compound; system; functional; remark; C_Q(¹⁷O) [MHz]
amorphous InGaZnO4 of low density (5.53 g/cm³); "O atom (bonded to 3 Ga; 2.45 Å from the defect) at an O vacancy (charge +2; the missing O was bonded to 3 Ga and 1 Zn; nearest metals Ga at 2.1 Å, Zn at 2.3 Å, Ga at 2.4 Å, Ga at 2.4 Å and Ga at 3.1 Å)"; HSE06 on r2SCAN geometries; "such values missed their lab check; a learned potential made the glass"; 5.93